Computed values

Sc2O3 (R-3c), electrons by HSE06 with spin–orbit coupling -> highest power factor over relaxation time (300 K) 41 ×10¹⁰ W/(m K² s), highest power factor over relaxation time (600 K) 70 ×10¹⁰ W/(m K² s), highest power factor over relaxation time (900 K) 81 ×10¹⁰ W/(m K² s)